Computed values

Crystal  Space group  System  Functional  Remark  Result
c-In$_{2}$O$_{3}$  -  In vacancy adjacent to a substitutional Mg impurity at the In site, lowest-energy configuration for each charge state  DD-r2SCAN  the supercell may bias an open shell's anisotropy; not checked against measurements  minimum dE_f/dε over defect orientations for biaxial tensile strain in the (001) plane, charge state 0 -35 meV/%; upper bound over defect orientations of the formation energy change per unit tensile biaxial strain in the (001) plane, defect charge 0 41 meV/%; rate of change of the formation energy with uniaxial-stress tensile strain along [110], q = 0, lowest value over orientations -52 meV/%; rate of change of the formation energy with uniaxial-stress tensile strain along [110], q = 0, highest value over orientations 27 meV/%
rhombohedral AlLaO$_{3}$  R$\bar{3}$c  substitutional N impurity at the O site adjacent to a substitutional Ca impurity at the La site, lowest-energy configuration for each charge state  r²SCAN  rough, as the host's stress is far from linear; the supercell may bias an open shell's anisotropy; depends on the cell's size; not checked against measurements  dE_f/dε_∥ ((001) biaxial strain, tension positive, charge state +3, E$_{F}$ = E$_{VBM}$) -84 meV/%; lowest slope of formation energy vs. tensile strain among defect orientations, uniaxial stress along [100], charge +3, Fermi level at the valence band maximum -59 meV/%; upper limit over orientations of the formation energy vs. tensile strain slope, uniaxial stress along [100], charge +3, Fermi energy at the valence band edge 23 meV/%
alpha-quartz SiO$_{2}$  -  interstitial Li adjacent to a substitutional Al impurity at the Si site, lowest-energy configuration for each charge state  HSE06  the supercell may bias an open shell's anisotropy; not checked against measurements  dE_f/dε_∥ ((001) biaxial strain, tension positive, charge state +1, E$_{F}$ = E$_{VBM}$) -68 meV/%; lowest slope of formation energy vs. tensile strain among defect orientations, uniaxial stress along [100], charge +1, Fermi level at the valence band maximum -45 meV/%; upper limit over orientations of the formation energy vs. tensile strain slope, uniaxial stress along [100], charge +1, Fermi energy at the valence band edge -12 meV/%
rutile GeO2  P42/mnm  Ga on Ge's site next to Si on Ge's site, in its lowest form at each charge  HSE06  the supercell may bias an open shell's anisotropy; not checked against measurements  dE_f/dε_∥ ((001) biaxial strain, tension positive, charge state +1, E$_{F}$ = E$_{VBM}$) -25 meV/%; dE_f/dε (uniaxial stress ∥ [100], tensile ε > 0, q = +1, E$_{F}$ = E$_{VBM}$) -7 meV/%
β-Ga$_{2}$O$_{3}$  C2/m  substitutional F impurity at the O site adjacent to a substitutional Ca impurity at the Ga site, lowest-energy configuration for each charge state  HSEsol  the supercell may bias an open shell's anisotropy; not checked against measurements  dE_f/dε_∥ ((001) biaxial strain, tension positive, charge state +1, E$_{F}$ = E$_{VBM}$) -201 meV/%; dE_f/dε (uniaxial stress ∥ [100], tensile ε > 0, q = +1, E$_{F}$ = E$_{VBM}$) -34 meV/%
MgO  -  substitutional Na impurity at the Mg site adjacent to a substitutional N impurity at the O site, lowest-energy configuration for each charge state  DD-r2SCAN  the supercell may bias an open shell's anisotropy; not checked against measurements  lower bound over defect orientations of the formation energy change per unit tensile biaxial strain in the (001) plane, charge -1, Fermi level at VBM -139 meV/%; maximum dE_f/dε over defect orientations for biaxial tensile strain in the (001) plane, q = -1, E$_{F}$ at the VBM -128 meV/%; lowest slope of formation energy vs. tensile strain among defect orientations, uniaxial stress along [110], charge -1, Fermi level at the valence band maximum -65 meV/%; upper limit over orientations of the formation energy vs. tensile strain slope, uniaxial stress along [110], charge -1, Fermi energy at the valence band edge -60 meV/%
rutile SnO$_{2}$  -  substitutional vanadium impurity at the Sn site, lowest-energy configuration for each charge state  DD-r2SCAN  the supercell may bias an open shell's anisotropy; not checked against measurements  rate of change of formation energy with (001) in-plane biaxial tensile strain at charge 0 114 meV/%; strain coefficient of the formation energy for uniaxial stress along [100], tension positive, charge state q = 0 23 meV/%
α-Al2O3  R-3c  C on O's site next to F on O's site, in its lowest form at each charge  HSE06  the spin is unsure; the supercell may bias an open shell's anisotropy; not checked against measurements  dE_f/dε_∥ ((001) biaxial strain, tension positive, charge state +1, E$_{F}$ = E$_{VBM}$) -57 meV/%; lowest slope of formation energy vs. tensile strain among defect orientations, uniaxial stress along [100], charge +1, Fermi level at the valence band maximum -24 meV/%; upper limit over orientations of the formation energy vs. tensile strain slope, uniaxial stress along [100], charge +1, Fermi energy at the valence band edge -16 meV/%